formula & case & method & remark & binding energy of the dissolved species in the host (free gas as zero, negative if bound) [eV] \\
\hline
a-ZrO$_2$ & one Kr atom, at one cell's lowest site, centred 2.26 Å from the nearest atom of the undisturbed glass, closest contact Kr to O 2.53 Å & PBE0-D3(BJ) on r²SCAN+rVV10 geometries & not checked against measurements; a learned potential made the glass; bonds of the glass change & 1.84 \\